Calculated properties

## Nd4Cu(TeO3)5Cl3 [C2]
r2SCAN results
ΔH_f: -2.12 eV atom⁻¹

## TiOSCl6 [P-1]
r2SCAN+U+rVV10 results
ΔH_f: -1.26 eV atom⁻¹

## SrLaPd₂P₂ [P3̄m1]
r2SCAN results
ΔH_f: -1.30 eV atom⁻¹

## CaAc2NpO6 [P21/c]
r2SCAN+U results
ΔH_f: -3.60 eV atom⁻¹

## PbCuScS₃ [Cmcm]
r2SCAN results
ΔH_f: -1.22 eV atom⁻¹

## Sr₄CuAu₃ [Pmm2]
r2SCAN results
ΔH_f: -0.63 eV atom⁻¹

## MgMnGeO4 [Imma]
r2SCAN+U results
ΔH_f: -2.24 eV atom⁻¹

## MgIrGa₅ [P4/mmm]
r2SCAN results
ΔH_f: -0.25 eV atom⁻¹

## La₂PtAl₆Ge₄ [R3̄m]
r2SCAN results
ΔH_f: -0.69 eV atom⁻¹

## La₅ZnSn₂ [I4/mcm]
r2SCAN results
ΔH_f: -0.56 eV atom⁻¹

## Li2CdP4O12 [Pnma]
r2SCAN results
ΔH_f: -2.32 eV atom⁻¹

## NiTi6N4 [Cmcm]
r2SCAN results
ΔH_f: -1.57 eV atom⁻¹